First-principles data

Li2Ag2Cl3Br (R3m), (11-20) surface, 5.7 Å film; PET-OMat-S (machine-learned potential); E_surf: 0.2 J/m2
Ga₃PAsSb (010) (#8), film 4.1 angstroms in thickness; GGA-PBE; E_surf: 0.4 J/m2
InAlN₂ (112̄0) (#160), film 5.0 angstroms in thickness; GGA-PBEsol; E_surf: 1.7 J/m2
NaBiS₂ (010) (#43), film 5.8 angstroms in thickness; PET-MAD-S 1.6+D3(BJ) (machine-learned potential); E_surf: 0.4 J/m2
CoPdNi (112̄0) (#156), film 3.9 angstroms in thickness; MACE-MPA-0 (machine-learned potential); E_surf: 1.9 J/m2
PbSeO₃ (001) (#11), film 12.8 angstroms in thickness; GGA-PBE; E_surf: 0.1 J/m2
hcp Fe (0001) (#194), film 9.5 angstroms in thickness; DFT-LDA (remark: doubtful); E_surf: 3.6 J/m2 [experiment: Fe (bcc, Im-3m): mean surface energy 2.1 J/m²]
SrFCl (112̄0) (#194), film 4.1 angstroms in thickness; SevenNet-0 (machine-learned potential); E_surf: 0.4 J/m2
MnP-type WP (100), film 5.8 angstroms in thickness; PET-OMat-S (machine-learned potential); E_surf: 2.1 J/m2
HfZrO₄ (001) (#14), film 10.8 angstroms in thickness; GGA-PBE; E_surf: 1.3 J/m2
MoSi2-type Au2Al (I4/mmm), (110) surface, 11.7 Å film; GGA-PBE (remark: doubtful: it includes the strain energy of another functional's geometry); E_surf: 0.7 J/m2
Co₂Cu (101̄0) (#164), film 10.7 angstroms in thickness; MEAM (force field); E_surf: 1.8 J/m2